First-principles data

compound	case	functional	remark	result
hydroxyl-covered wurtzite ZnO(0001) (bridging OH coverage 5.6 nm⁻²)	reaction [C6H6N]* + MoO2Cl2 → Cl* + [C6H6N]MoO2Cl at a full inhibitor layer of aniline (bound by aniline + OH* → C6H6N* + H2O; 4.9 per nm²), in-plane cell area 1.44 nm², pressure of the gas 10 Pa	transition-state theory on r²SCAN+rVV10	not checked against measurements; from a constrained structure, not a true saddle; the polar slab has an unscreened field; the top is only an upper limit; the top may be a constrained point on the way into the layer; with estimated vibrations	log10(ν / s⁻¹) of the reaction out of the adsorbed state at 400 °C 11.1
amorphous HfO$_{2}$ with 6.7 OH/nm²	reaction O-H* + LaCp3 → O-La(C5H5)2* + CpH (LaCp3 = tris(cyclopentadienyl)lanthanum), in-plane cell area 1.19 nm², pressure of the gas 10 Pa	transition-state theory on optB88-vdW//r²SCAN+rVV10	r2SCAN+rVV10 missed its lab check on sticking probabilities; one patch of a glass that a learned potential made	E$_{a}$(from adsorbed state, 250 °C) in the Arrhenius rate law 0.24 eV; common logarithm of the forward reaction rate coefficient (per second, from the adsorbed state) at 250 °C 10.3; base-10 logarithm of the reverse rate coefficient in s⁻¹ at 250 °C 6.2; log10 of the reaction probability per surface collision at 250 °C 0.0
bare Ru(0001)	reaction Hf(MeCp)2Me2 → C14H19Hf* + H* (by C-H scission; Hf(MeCp)2Me2 = dimethylbis(methylcyclopentadienyl)hafnium) at a full inhibitor layer of aniline (bound by aniline → C6H6N* + ½ H2; 1.9 per nm²), less one molecule per cell,, 1.57 nm² cell, gas at 10 Pa	transition-state theory on rev-vdW-DF2//r²SCAN+rVV10	not checked against measurements; assumes that the H is carried off; with estimated vibrations	log₁₀ of the net reaction rate per surface site (s⁻¹) at 150 °C, side reactions ignored 4.1; log₁₀ of the net reaction rate per surface site (s⁻¹) at 250 °C, side reactions ignored 4.1; log₁₀ of the net reaction rate per surface site (s⁻¹) at 350 °C, side reactions ignored 4.0
a-MoO$_{3}$ with 4.1 OH/nm² (Mo native oxide model)	reaction Mo(MeCp)(CO)2(NO) → Mo(CO)2(NO)* + MeCp* (Mo(MeCp)(CO)2(NO) = dicarbonyl(methylcyclopentadienyl)(nitrosyl)molybdenum), slab cell with a surface area of 1.46 nm²	r²SCAN+rVV10	a structure isn't fully relaxed; one patch of a glass that a learned potential made; the saddle may be that of another motion	d$_{TS}$(Mo–O) of the bond formed in the reaction 2.15 Å; d$_{TS}$(C–Mo) of the bond formed in the reaction 2.96 Å; Mo-C interatomic distance at the TS geometry (min. of 5 bonds broken in the reaction) 2.66 Å; longest of the 5 scissile Mo–C bond lengths in the TS geometry 4.01 Å; lower bound on ν$_{imag}$ of the transition state 26 cm^-1
clean TiN (100) facet	reaction C2H5* → C2H4 + H* at a full inhibitor layer of iodoethane (bound by EtI → C2H5* + I*; 1.7 per nm²), slab cell with a surface area of 1.78 nm²	transition-state theory on optB88-vdW//r²SCAN+rVV10	r2SCAN+rVV10 missed its lab check on layers' densities and losses; the loss may only thin the layer	log₁₀ of the net reaction rate per surface site (s⁻¹) at 150 °C, side reactions ignored -0.7; log₁₀ of the net reaction rate per surface site (s⁻¹) at 250 °C, side reactions ignored 2.3; log₁₀ of the net reaction rate per surface site (s⁻¹) at 350 °C, side reactions ignored 4.2; log₁₀ of the net reaction rate per surface site (s⁻¹) at 450 °C, side reactions ignored 5.5
Mo (110), bare	reaction MoCl5 → MoCl4* + Cl* at a full inhibitor layer of pinacolborane (bound by HBpin → BC6H12O2* + ½ H2; 2.6 per nm²), less one molecule per cell,, in-plane cell area 1.54 nm², pressure of the gas 10 Pa	transition-state theory on rev-vdW-DF2//r²SCAN+rVV10	not checked against measurements; an upper limit; its electronic state is in doubt; other bonds change too; with estimated vibrations	log₁₀ of the net reaction rate per surface site (s⁻¹) at 250 °C, side reactions ignored 4.1; log₁₀ of the net reaction rate per surface site (s⁻¹) at 400 °C, side reactions ignored 4.1; log₁₀ of the net reaction rate per surface site (s⁻¹) at 550 °C, side reactions ignored 4.0
Cu (110), bare	reaction Hf(NMe2)4 → Hf(NMe2)3* + NMe2* (Hf(NMe2)4 = tetrakis(dimethylamido)hafnium) at a full inhibitor layer of aniline (bound by aniline → C6H6N* + ½ H2; 3.7 per nm²), slab cell with a surface area of 1.08 nm²	optB88-vdW//r²SCAN+rVV10	not checked against measurements; an unconfirmed saddle	ΔE$_{TS}$ (vs. separated reactants) 1.52 eV; activation energy E$_{a}$ referenced to the adsorbed state 2.53 eV
amorphous SiO$_{2}$ with 4.1 OH/nm²	bis(N,N'-diisopropylacetamidinato)manganese adsorbed on a full inhibitor layer of (dimethylamino)trimethylsilane (bound by SiMe3(NMe2) + H* → SiC3H9* + C2H7N; 2.8 per nm²), slab cell with a surface area of 1.45 nm²	transition-state theory on ωB97M-V//r²SCAN+rVV10	not checked against measurements; one patch of a glass that a learned potential made; the slab has a lower form; with estimated vibrations	E$_{a}$(molecular desorption, 250 °C) in the Arrhenius rate law 0.96 eV; log10 of the first-order rate constant for molecular desorption in s⁻¹ at 150 °C 8.5; log10 of the first-order rate constant for molecular desorption in s⁻¹ at 250 °C 10.7; log10 of the first-order rate constant for molecular desorption in s⁻¹ at 350 °C 12.2
native oxide of Co metal (wurtzite CoO(0001) model, 5.7 bridging OH groups per nm²)	reaction RuCpEt(CO)2 → Ru(C5H5)(CO)2* + Et* (RuCpEt(CO)2 = dicarbonyl(cyclopentadienyl)(ethyl)ruthenium), slab cell with a surface area of 1.40 nm²	rev-vdW-DF2//r²SCAN+rVV10	r2SCAN+rVV10 missed its lab check on barriers; a lower path may exist; the saddle may be that of another motion; this method nearly closes the oxide's gap	activation energy E$_{a}$ referenced to the adsorbed state 1.46 eV; ΔE$_{TS}$ (vs. separated reactants) 0.93 eV
amorphous Al$_{2}$O$_{3}$ with 7.2 OH/nm²	reaction O-H* + MoO2Cl2 → O-MoO2Cl* + HCl at a full inhibitor layer of trimethoxy(phenyl)silane (bound by SiPh(OMe)3 + H* → SiC8H11O2* + CH4O; 1.8 per nm²), slab cell with a surface area of 1.11 nm²	r²SCAN+rVV10	one patch of a glass that a learned potential made; the slab has a lower form	TS bond length of the reacting H–Cl pair 1.32 Å; TS bond length of the reacting Mo–O pair 2.05 Å; TS bond length of the reacting O–H pair 1.73 Å; TS bond length of the reacting Mo–Cl pair 3.46 Å
distorted cubic TaN(100), bare	reaction MoO2Cl2 → MoOCl2* + O* at a full inhibitor layer of pyridine (bound by pyridine → C5H4N* + ½ H2; 5.2 per nm²), in-plane cell area 1.54 nm², pressure of the gas 10 Pa	transition-state theory on optB88-vdW//r²SCAN+rVV10	not checked against measurements; the adsorbed precursor is ionized, so this holds only at about one per cell; the ideal slab's distortion is peculiar to this cell; the reference layer relaxed to a lower form; with estimated vibrations	E$_{a}$(from adsorbed state, 400 °C) in the Arrhenius rate law 1.77 eV; common logarithm of the forward reaction rate coefficient (per second, from the adsorbed state) at 400 °C -3.4; base-10 logarithm of the per-site forward rate in s⁻¹ at 400 °C, assuming no reverse reaction -7.6
hydroxylated (0001) face of hexagonal La$_{2}$O$_{3}$ at an areal OH density of 10.0 nm⁻²	reaction Ru(tmm)(CO)3 → RuC7H6O3* (in which the surface's O-H bond parts; Ru(tmm)(CO)3 = tricarbonyl(trimethylenemethane)ruthenium) at a full inhibitor layer of aniline (bound by aniline + OH* → C6H6N* + H2O; 3.3 per nm²), slab cell with a surface area of 1.20 nm²	optB88-vdW//r²SCAN+rVV10	not checked against measurements; includes a rearrangement of the surface; other bonds change too; the inhibitors move aside, over an unknown barrier; the slab has a lower form; the surface has many forms, and lower ones may exist	reaction energy before product desorption, relative to the separated reactants -0.67 eV